Simulation summary

r²SCAN gives hexagonal B3O3N (P63/m, no. 176) a magnetic moment per atom of 0.0 μ_B/atom.

r2SCAN+rVV10 predicts that monoclinic Hg2Ag2GeO5 (P2/c, no. 13) has a magnetic moment per atom of 0.0 μ_B/atom.

r²SCAN gives cubic Mn6TaTi (Fm-3m, no. 225) a magnetic moment per atom of 2.1 μ_B/atom.

r2SCAN+U gives rhombohedral V6MnMg7O14 (R-3, no. 148) a magnetic moment per atom of 0.0 μ_B/atom.

r2SCAN+U predicts that monoclinic TiGaSc2O5 (Cm, no. 8) has a magnetic moment per atom of 0.0 μ_B/atom.

r2SCAN+U predicts that MgTi(BO3)2 (R-3) has a magnetic moment per atom of 0.0 μ_B/atom.

r2SCAN+rVV10 gives triclinic Nb2SnO5 (P-1, no. 2) a magnetic moment per atom of 0.0 μ_B/atom.

r²SCAN gives BaPoO3 (R3c) a magnetic moment per atom of 0.0 μ_B/atom.

r2SCAN+U gives rhombohedral CrNi2CuO6 (R3, no. 146) a magnetic moment per atom of 0.3 μ_B/atom.

r²SCAN predicts that orthorhombic ordered Cs0.25K0.5Li0.25Ge0.5Si0.5 (Cmcm, no. 63) has a magnetic moment per atom of 0.0 μ_B/atom.

r²SCAN gives orthorhombic Zn9Pd2Ca3 (Immm, no. 71) a magnetic moment per atom of 0.0 μ_B/atom.

r²SCAN predicts that orthorhombic ordered CrSn0.5Ge0.5 (Pmma, no. 51) has a magnetic moment per atom of 0.0 μ_B/atom.